DFT-PBEsol run on YScAs [P4/nmm, #129], (101)-oriented surface, 14.4 Å thick film finished: density of states within about 0.2 eV of the Fermi energy = 1.151 states/eV per atom
DFT-r2SCAN run on scandium(III) telluride (Sc₂Te₃) [Immm, #71], (010)-oriented surface, 14.4 Å thick film finished: specific surface energy = 0.30 J/m2
rev-vdW-DF2 run on hafnium tetrachloride (HfCl₄) [P2/c, #13] finished: ΔHf = -2.00 eV atom⁻¹; vs measured: formation enthalpy = -237 kcal/mol (298 K)
AK13 run on BaOsF₆ [R3̄m, #166] finished: largest local magnetic moment (spin contribution) = 1.757 Bohr magnetons